Q: What does DFT-r2SCAN give for ordered In0.375Ga0.625P (No. 8)?
A: The unit cell dimension a is 6.879 angstrom, the lattice parameter b is 3.972 angstrom and the c-axis length is 26.18 angstrom.

Q: What does DFT-PBEsol give for a (100) film of Au2CaSi2 (roughly 11 Å in thickness, outermost Au sites occupied by Ni)?
A: The ⟨dNN⟩ is 2.512 angstrom, the vertical height h between the lowest and highest atoms is 8.670 angstrom and the distance from a substituted site to the nearest host atom in the film is 2.303 angstrom.

Task: estimate the GFN1-xTB (tight binding) result for Se3Ti2 (No. 148) (remark: doubtful: it relaxed to a cell whose proportions differ from the given one's by over 8%).
Answer: elastic stiffness coefficient c33 91.25 GPa, elastic stiffness coefficient c44 44.30 GPa and Hill-averaged Poisson ratio 0.230

Task: estimate the DFT-r2SCAN result for ordered Zr1.5Ti0.5Ge (No. 42).
Answer: formation energy per atom -0.74 eV per atom

Q: What does DFT-PBEsol give for the (100) surface plane of Hf8Si (No. 139) (9.3 Å thick film)?
A: The work function φ is 3.67 eV.

Task: estimate the DFT-HSE06 result for the (010) surface plane of Ca2O6SbSc (No. 14) (5.6 Å thick film).
Answer: ionization energy 6.47 eV

Q: What does DFT-HSE06 give for Au on the Cu site in Cu4Ni4Sr3 (No. 121) (substituted fraction x = 1/12)?
A: The DOS within ~0.4 eV of EF is 0.257 states/eV per atom.

Task: estimate the DFT-HSE06 result for GeMgPb2SSe3 (No. 25).
Answer: unit cell dimension a 4.021 angstrom, lattice parameter b 5.933 angstrom, c-axis length 8.378 angstrom, crystallographic density Dx 6.484 g/cm3, ⟨dNN⟩ 2.765 angstrom and average nearest-neighbor distance around S (CN = 6) 2.874 angstrom

Task: estimate the PET-OMat-S (machine-learned potential) result for Sn on the Hf site in hafnon (hafnium orthosilicate) (substituted fraction x = 1/6).
Answer: energy of substitution 6.81 eV

Q: What does DFT-r2SCAN give for In on the Sn site in Bi2SnY4 (No. 122) (substituted fraction x = 1/4)?
A: The energy of substitution is 0.66 eV.

Task: estimate the DFT-HSE06 result for the (100) surface of LaFeIrSi2 (I-4m2) (10.2 Å film).
Answer: DOS within ~0.2 eV of EF 0.303 states/eV per atom, spin polarisation in the vicinity of the Fermi level 30.69 % and largest atomic spin magnetic moment 2.856 μ_B

Q: What does DFT-PBEsol give for As2SeSiY4 (No. 119)?
A: The atomic volume is 23.6 Å³/atom.

Q: What does DFT-HSE06 give for AlBa2PSi (No. 11)?
A: The minimum atomic pair distance r_min is 2.289 angstrom.

Task: estimate the BLYP result for a neutral Pd vacancy defect (13-fold site) in Pd8SSi2 (No. 2) (33-atom supercell).
Answer: DOS within ~0.4 eV of EF 0.402 states/eV per atom

Task: estimate the AM05 result for Mn on the Nb site in NbRh (No. 123) (substituted fraction x = 1/16) (remark: doubtful: it includes the strain energy of another functional's geometry).
Answer: energy of substitution 0.40 eV

Q: What does PET-OMAD-S (machine-learned potential) give for a neutral W antisite on the Zr site in C5Ti3WZr (No. 160) (40-atom supercell, referenced to the pure elements)?
A: The formation enthalpy is 0.98 eV.

Task: estimate the BLYP result for AlCsTe2 (No. 15) (remark: doubtful: it includes the strain energy of another functional's geometry).
Answer: formation energy per atom -1.06 eV per atom

Task: estimate the DFT-PBEsol result for Hf4NbC5 (I4/m) (remark: without LO-TO splitting).
Answer: highest optical phonon frequency at Γ 642 cm^-1

Task: estimate the DFT-PBEsol result for In on the Al site (site 6 of 6) in Al6Cu2NiPt (No. 156) (substituted fraction x = 1/24).
Answer: DOS within ~0.4 eV of EF 0.202 states/eV per atom

Q: What does DFT-r2SCAN give for Nb on the Ti site (8-fold site) in Ge3Ti5 (No. 193) (substituted fraction x = 1/20)?
A: The unit cell dimension a is 7.560 angstrom, the c-axis length is 5.207 angstrom, the average bond length at the dopant site (8 nearest neighbors) is 2.680 angstrom and the relative change in mean atomic volume is 0.529 %.

Task: estimate the HLE17 result for a neutral Si vacancy defect in OSiY (No. 166) (24-atom supercell) (remark: doubtful).
Answer: M_tot per cell 0.222 μ_B and largest atomic spin magnetic moment 0.016 μ_B

Q: What does DFT-r2SCAN give for a (110) film of Ni2W (approx. thickness: 11 Å, orientation: {111} (parent cubic basis), substitution: Pd for outermost Ni)?
A: The calculated bandgap energy is 0.00 eV.

Q: What does DFT-r2SCAN give for SiTi3 (No. 63) (remark: doubtful: the cell's symmetry or starting geometry may have kept it from a lower structure)?
A: The DOS within ~0.4 eV of EF is 0.908 states/eV per atom.

Task: estimate the DFT-r2SCAN result for a neutral In vacancy defect (site 5 of 7) in In7N2P2Sb3 (No. 160) (42-atom supercell).
Answer: average outward relaxation of the first-neighbor shell around the defect 0.722 angstrom and largest displacement of a host atom 0.723 angstrom

Q: What does HISS give for the (11-20) surface plane of BCNa (No. 194) (4.2 Å thick film)?
A: The ionization energy is 3.60 eV.

Q: What does vdW-DF3-opt1 give for the (100) surface plane of Ba4LaO5 (No. 79) (17.1 Å thick film)?
A: The calculated bandgap energy is 0.00 eV.

Q: What does DFT-PBEsol give for the (001) surface plane of orthorhombic bismuth manganese trioxide (8.1 Å thick film)?
A: The net magnetization is 0.80 Bohr magnetons per atom.

Task: estimate the DFT-PBEsol result for P on the N site (site 1 of 2) in HfMoN6Nb4 (No. 146) (substituted fraction x = 1/24).
Answer: energy of substitution 3.58 eV

Task: estimate the DFT-HSE06 result for a (0001) film of NbRu3 (roughly 9 Å in thickness, outermost Ru sites occupied by Pt) (remark: doubtful).
Answer: DOS within ~0.2 eV of EF 0.522 states/eV per atom

Q: What does DFT-r2SCAN give for Cr on the Nb site in Al2CNb3 (No. 213) (doped with 4.17% chromium) (remark: doubtful: the moment doesn't fit the electron count, so bands are partly filled on this k-mesh)?
A: The M_tot per cell is 2.4 μ_B and the largest atomic spin magnetic moment is 2.337 μ_B.

Task: estimate the DFT-PBEsol result for CoNi3Pd3 (No. 44).
Answer: incompressibility 213 GPa

Task: estimate the r2SCAN+SOC result for the (100) surface plane of Ga4LaTi2 (No. 139) (10.3 Å thick film) (remark: doubtful: it includes the strain energy of another functional's geometry).
Answer: surface energy γ 1.43 J m-2